Crystal	System	Functional	Remark	Result
BCl3 on fluorinated MgO(111) (13.1 bridging F/nm²)	molecularly adsorbed at 1.09 per nm²	ωB97M-V//r2SCAN+rVV10	not checked against measurements	adsorbate binding energy Eb (more negative = stronger binding) -0.33 eV
F2 adsorbed on GaN(0001), with NH2 on three in four of the top Ga atoms and NH3 on the rest	coverage 0.95 per nm², intact	rev-vdW-DF2//r2SCAN+rVV10	not checked against measurements; the slab has an unscreened polarization field; at best metastable, as a reacted form is lower in r2SCAN+rVV10	adsorbate binding energy Eb (more negative = stronger binding) -0.16 eV
SiHCl3 adsorbed on the Cl-precovered (8.0 nm⁻²), Si-terminated (112) surface of tetragonal WSi2	slab cell with a surface area of 1.24 nm²	rev-vdW-DF2	this method missed its lab check on clean surfaces; the surface itself rearranges; the layer rearranges into a lower form than its reference; may include a further rebuilding of the surface	adsorption energy ΔE_ads (exothermic negative) -0.40 eV; coverage-induced change in adsorption energy from the clean surface (positive if weaker) 0.00 eV
AlH3(N(CH3)3) adsorbed on Al-terminated θ-CuAl2(001) precovered with 3.3 (Cp) per nm²	slab cell with a surface area of 1.83 nm²	rev-vdW-DF2	this method missed its lab check on clean surfaces; the surface itself rearranges; an adsorbed state may be short-lived; the search may have missed a lower arrangement of the layer	adsorption energy ΔE_ads (exothermic negative) -0.92 eV
W(CO)6 adsorbed on the clean β-Si3N4(0001) surface	molecularly adsorbed at 0.67 per nm²	r2SCAN+rVV10	not checked against measurements; the surface is metastable, as it has a lower form	adsorbate binding energy Eb (more negative = stronger binding) -5.43 eV
CH3OH on C6H6/Mo(321) at a precoverage of 1.2 C6H6/nm²	slab cell with a surface area of 1.67 nm²	RPBE//rev-vdW-DF2	the same calculation in rev-vdW-DF2 missed its lab check on clean surfaces	adsorption energy ΔE_ads (exothermic negative) -0.38 eV
CH3CH(CH3)OH adsorbed on Rh(111) precovered with 9.9 F per nm²	1.01 nm² cell	RPBE//rev-vdW-DF2	the same calculation in rev-vdW-DF2 missed its lab check on clean surfaces	adsorption energy ΔE_ads (exothermic negative) -0.23 eV; coverage-induced change in adsorption energy from the clean surface (positive if weaker) -0.29 eV
PH3 adsorbed on GaAs(110), with one OH on each top Ga and one H on each top As	coverage 0.74 per nm², intact	ωB97M-V//r2SCAN+rVV10	not checked against measurements; the surface is metastable, as it has a lower form	adsorbate binding energy Eb (more negative = stronger binding) -0.30 eV